Simulation summary

DFT-r2SCAN run on cubic double perovskite MgSr2TeO6 finished: volume = 12.4 Å³ per atom
PET-MAD-S 1.6 (machine-learned potential) run on LuWAs3 in R-3c finished: lowest optical phonon at the zone centre (negative if imaginary) = -60.96 cm⁻¹